First-principles data

| formula | space group | system | theory | remark | result |
|---|---|---|---|---|---|
| copper (Cu) | Fm-3m, cubic | pair of substitutional Al and Mn atoms on the Cu sublattice, 108-atom host supercell | PBEsol on rescaled r2SCAN geometries | the same calculation in r2SCAN missed its lab check on indium's pairs in Cu and Ag | binding energy (most stable structure identified, positive for attraction and negative for repulsion) 0.020 eV |
| single Cd atom on freestanding graphene with a V3 defect | - | - | RPBE on r2SCAN+rVV10 geometries | the same calculation in r2SCAN+rVV10 missed its lab check | binding energy at the most stable site, relative to the free atom (positive = bound) -0.59 eV; energy of the transition state for crossing the sheet, with the free atom as zero 0.34 eV; most favourable site energy, adatom on the perfect sheet taken as zero 0.47 eV; transition-state energy for passing through the sheet, relative to an adatom on the pristine sheet 0.22 eV |
| Re adatom on a free-standing 1T-HfS2 monolayer with a nearest-neighbour S divacancy across the layer, one vacancy in the top and one in the bottom face | - | - | RPBE on r2SCAN+rVV10 geometries | the same calculation in r2SCAN+rVV10 missed its lab check; a second code binds it more weakly | binding energy at the most stable site, relative to the free atom (positive = bound) 4.67 eV; energy of the transition state for crossing the sheet, with the free atom as zero -3.44 eV |
| one In atom on free-standing pristine hexagonal bilayer SiO2 | - | - | rev-vdW-DF2 on r2SCAN+rVV10 geometries | the same calculation in r2SCAN+rVV10 missed its lab check | binding energy at the most stable site, relative to the free atom (positive = bound) 0.21 eV; energy of the transition state for crossing the sheet, with the free atom as zero 1.30 eV |
| single Ru atom on free-standing graphene with a single C vacancy (biaxial tension, 2%) | - | - | RPBE on r2SCAN+rVV10 geometries | the same calculation in r2SCAN+rVV10 missed its lab check | binding energy at the most stable site, relative to the free atom (positive = bound) 8.51 eV; energy of the transition state for crossing the sheet, with the free atom as zero -4.95 eV; most favourable site energy, adatom on the perfect sheet taken as zero -7.33 eV; transition-state energy for passing through the sheet, relative to an adatom on the pristine sheet -3.77 eV |
| one Ca atom on free-standing monolayer h-BN with a single N vacancy | - | - | rev-vdW-DF2 on r2SCAN+rVV10 geometries | the same calculation in r2SCAN+rVV10 missed its lab check | binding energy at the most stable site, relative to the free atom (positive = bound) 1.38 eV; energy of the transition state for crossing the sheet, with the free atom as zero 2.28 eV; most favourable site energy, adatom on the perfect sheet taken as zero -1.17 eV; transition-state energy for passing through the sheet, relative to an adatom on the pristine sheet 2.48 eV |
| isolated Sn atom on a suspended pristine 1H-MoTe2 monolayer | - | - | rev-vdW-DF2 on r2SCAN+rVV10 geometries | the same calculation in r2SCAN+rVV10 missed its lab check; a lower state that displaces an atom of the sheet isn't counted | binding energy at the most stable site, relative to the free atom (positive = bound) 1.17 eV |
| one Li atom on substrate-free monolayer 1H-WSe2 with one vacant W site | - | - | r2SCAN+rVV10 | this method missed its lab check | binding energy at the most stable site, relative to the free atom (positive = bound) 4.09 eV; energy of the transition state for crossing the sheet, with the free atom as zero -3.14 eV; most favorable site energy measured from bulk lithium -2.47 eV; energy of the penetration transition state referenced to bulk Li -1.52 eV; most favourable site energy, adatom on the perfect sheet taken as zero -2.89 eV; transition-state energy for passing through the sheet, relative to an adatom on the pristine sheet -1.94 eV |
| one K atom on free-standing monolayer 1H-WS2 with one W vacancy | - | - | RPBE on r2SCAN+rVV10 geometries | the same calculation in r2SCAN+rVV10 missed its lab check | binding energy at the most stable site, relative to the free atom (positive = bound) 2.66 eV; energy of the transition state for crossing the sheet, with the free atom as zero 0.58 eV; most favourable site energy, adatom on the perfect sheet taken as zero -1.91 eV; transition-state energy for passing through the sheet, relative to an adatom on the pristine sheet 1.33 eV |
| Co on free-standing pristine 1L 1H-WSe2 under +4% biaxial strain (tensile) | - | - | HSE06+rVV10 on r2SCAN+rVV10 geometries | the same calculation in r2SCAN+rVV10 missed its lab check | binding energy at the most stable site, relative to the free atom (positive = bound) 1.77 eV; energy of the transition state for crossing the sheet, with the free atom as zero -0.55 eV |
| single Ag atom on freestanding 1H-MoS2 monolayer with two adjacent S vacancies in the top S layer | - | - | RPBE on r2SCAN+rVV10 geometries | the same calculation in r2SCAN+rVV10 missed its lab check | binding energy at the most stable site, relative to the free atom (positive = bound) 1.57 eV; energy of the transition state for crossing the sheet, with the free atom as zero 3.91 eV; most favourable site energy, adatom on the perfect sheet taken as zero -1.41 eV; transition-state energy for passing through the sheet, relative to an adatom on the pristine sheet 4.07 eV |
| Ru on free-standing 1L h-BN with a V_B under +4% biaxial strain (tensile) | - | - | rev-vdW-DF2 on r2SCAN+rVV10 geometries | the same calculation in r2SCAN+rVV10 missed its lab check | binding energy at the most stable site, relative to the free atom (positive = bound) 9.48 eV; energy of the transition state for crossing the sheet, with the free atom as zero -8.44 eV; most favourable site energy, adatom on the perfect sheet taken as zero -7.96 eV; transition-state energy for passing through the sheet, relative to an adatom on the pristine sheet -6.93 eV |
| Al adatom on a free-standing 1T-SnS2 monolayer with a nearest-neighbour S divacancy across the layer, one vacancy in the top and one in the bottom face | - | - | rev-vdW-DF2 on r2SCAN+rVV10 geometries | the same calculation in r2SCAN+rVV10 missed its lab check | binding energy at the most stable site, relative to the free atom (positive = bound) 3.61 eV; energy of the transition state for crossing the sheet, with the free atom as zero -1.79 eV; most favourable site energy, adatom on the perfect sheet taken as zero 0.06 eV; transition-state energy for passing through the sheet, relative to an adatom on the pristine sheet 1.88 eV |
| one Ti atom on free-standing monolayer 1H-MoSe2 with a vacancy of one Mo and three of its Se neighbours (cut from the upper face) | - | - | HSE06+rVV10 on r2SCAN+rVV10 geometries | the same calculation in r2SCAN+rVV10 missed its lab check | binding energy at the most stable site, relative to the free atom (positive = bound) 6.34 eV; energy of the transition state for crossing the sheet, with the free atom as zero -5.71 eV; most favourable site energy, adatom on the perfect sheet taken as zero -4.48 eV; transition-state energy for passing through the sheet, relative to an adatom on the pristine sheet -3.85 eV |
| Sb single atom on free-standing 1H-phase MoS2 monolayer with one Nb dopant occupying one Mo site | - | - | RPBE on r2SCAN+rVV10 geometries | the same calculation in r2SCAN+rVV10 missed its lab check | binding energy at the most stable site, relative to the free atom (positive = bound) 0.85 eV; energy of the transition state for crossing the sheet, with the free atom as zero 6.00 eV; most favourable site energy, adatom on the perfect sheet taken as zero -1.05 eV; transition-state energy for passing through the sheet, relative to an adatom on the pristine sheet 5.80 eV |
| one gold atom on a free-standing graphene sheet with a single carbon vacancy | - | - | rev-vdW-DF2 on r2SCAN+rVV10 geometries | the same calculation in r2SCAN+rVV10 missed its lab check | binding energy at the most stable site, relative to the free atom (positive = bound) 2.56 eV; energy of the transition state for crossing the sheet, with the free atom as zero 0.06 eV; most favourable site energy, adatom on the perfect sheet taken as zero -2.18 eV; transition-state energy for passing through the sheet, relative to an adatom on the pristine sheet 0.43 eV |
| one Ir atom on a defect-free, freestanding hexagonal SiO2 bilayer | - | - | r2SCAN+rVV10 | this method missed its lab check | binding energy at the most stable site, relative to the free atom (positive = bound) 1.19 eV; most favorable site energy measured from bulk iridium 6.39 eV |
| lone B atom on a substrate-free monolayer of hexagonal BN with one vacant N site | - | the relaxed defect's two sides differ, and one is called the upper | RPBE-D3(0) on r2SCAN+rVV10 geometries | barely checked against measurements | binding energy at the most stable site (relative to the free atom, positive if bound) 6.42 eV; energy relative to an adatom on the pristine sheet (at its deepest site) -5.85 eV |
| iridium (Ir) | Fm-3m, cubic | Ti_Ir–Ti_Ir defect pair, separated by 2.86 Å, their lattice sites by 2.72 Å, 4 host atoms adjacent to both, 108-site supercell | RPBE on rescaled r2SCAN geometries | the same calculation in r2SCAN missed its lab check on indium's pairs in Cu and Ag; the interaction reaches far, so further shells and periodic images may matter | E_bind (> 0 attractive, < 0 repulsive) -0.441 eV |
| one Sb atom on free-standing monolayer 1H-WS2 with O in place of one S of the upper face | - | - | rev-vdW-DF2 on r2SCAN+rVV10 geometries | the same calculation in r2SCAN+rVV10 missed its lab check | binding energy at the most stable site, relative to the free atom (positive = bound) 0.39 eV; energy of the transition state for crossing the sheet, with the free atom as zero 6.74 eV; most favourable site energy, adatom on the perfect sheet taken as zero -0.10 eV; transition-state energy for passing through the sheet, relative to an adatom on the pristine sheet 7.03 eV |
| one In atom on a free-standing 1H-MoS2 monolayer with an S tetravacancy, two adjacent sites vacant in both the top and bottom faces | - | - | RPBE on r2SCAN+rVV10 geometries | the same calculation in r2SCAN+rVV10 missed its lab check | binding energy at the most stable site, relative to the free atom (positive = bound) 2.06 eV; energy of the transition state for crossing the sheet, with the free atom as zero 1.40 eV; most favourable site energy, adatom on the perfect sheet taken as zero -1.39 eV; transition-state energy for passing through the sheet, relative to an adatom on the pristine sheet 2.07 eV |
| Mo adatom on a free-standing 1T-PtSe2 monolayer with a nearest-neighbour Se divacancy across the layer, one vacancy in the top and one in the bottom face | - | - | rev-vdW-DF2 on r2SCAN+rVV10 geometries | the same calculation in r2SCAN+rVV10 missed its lab check; a lower state that displaces an atom of the sheet isn't counted | binding energy at the most stable site, relative to the free atom (positive = bound) 4.73 eV; most favourable site energy, adatom on the perfect sheet taken as zero -2.84 eV |
| one Mn atom on a free-standing 1H-WS2 monolayer with an S tetravacancy, two adjacent sites vacant in both the top and bottom faces | - | - | HSE06+rVV10 on r2SCAN+rVV10 geometries | the same calculation in r2SCAN+rVV10 missed its lab check | binding energy at the most stable site, relative to the free atom (positive = bound) 2.89 eV; energy of the transition state for crossing the sheet, with the free atom as zero 0.54 eV; most favourable site energy, adatom on the perfect sheet taken as zero -2.56 eV; transition-state energy for passing through the sheet, relative to an adatom on the pristine sheet 0.87 eV |
| single zinc adatom on suspended monolayer GaSe without defects | - | - | rev-vdW-DF2 on r2SCAN+rVV10 geometries | the same calculation in r2SCAN+rVV10 missed its lab check | binding energy at the most stable site, relative to the free atom (positive = bound) 0.11 eV; energy of the transition state for crossing the sheet, with the free atom as zero 2.07 eV |